First-principles data

formula; symmetry; system; functional; remark; result; measured
Zr₃CN₂(10-10) surface; No. 164; 11.3 Å film; DFT (PBEsol); -; WF 3.56 eV; -
BiSbI₆; No. 146; nanosheet, 3 layers; revPBE+D3; -; ionization energy 5.78 eV; -
VTaO₅; No. 11; -; PBEsol+U; -; computed lowest direct bandgap 1.862 eV; -
ordered Ga₀.₅Al₀.₅P; No. 8; Ni-for-Al substitution (site 1 of 2), 12.5% Ni; DFT (PBEsol); doubtful: the moment doesn't fit the electron count, so bands are partly filled on this k-mesh; "net spin magnetic moment per cell 1.999 μ_B; highest spin moment of any atom 0.782 μ_B"; -
NaLiSr6Ir2O12; R32; -; MACE-MPA-0 (machine-learned potential); -; ΔHf -2.25 eV/atom; -
vacancy-ordered double perovskite PbCs₂Cl₆(110) surface; -; 3.8 Å film; DFT (PBE); -; ionization energy 7.09 eV; -
ordered In₀.₅Al₀.₅N; No. 31; -; DFT (PBEsol); -; computed band gap 1.15 eV; In0.5Al0.5N (alloy, wurtzite, P63mc): optical gap 2.56 eV (film, sputtered on sapphire, degenerate n-type 10^20-10^21 cm-3, Burstein-Moss shifted)
ordered Ge₀.₅Si₂.₅N₄; No. 82; C-for-N substitution (next to 1 Ge and 2 Si), 1 in 16; DFT (PBEsol); -; "net spin magnetic moment per cell 0.999 μ_B; highest spin moment of any atom 0.347 μ_B"; -
Nb₄Ta₂O₁₅; No. 8; -; r2SCAN meta-GGA; -; "crystal density 5.980 g/cm3; lattice parameter a 12.65 Å; b lattice parameter 7.036 Å; c-axis length 7.157 Å; lattice angle β of the conventional cell 121.9 °; avg. distance from Ta to its 5 NNs 1.997 Å"; -
GaIn₃Te₂Se₂; No. 156; neutral Se-site vacancy (next to 3 In), 32-atom cell; HSE06@PBE; -; "computed largest gap near EF 0.467 eV; computed HOMO-LUMO energy gap ΔEHL 0.467 eV"; -
SnLi₂N₂(11-20) surface; No. 164; 8.1 Å film; DFT (PBEsol); -; E_vac − E_CBM 3.67 eV; -
ZrGeTe(100) surface; No. 129; 7.8 Å film; DFT (PBEsol); doubtful; WF 4.32 eV; -